{"formula": "CoSe", "sg": "No. 194", "xc": "PW91", "remark": "doubtful", "largest spin moment on one atom [μB]": 0.183}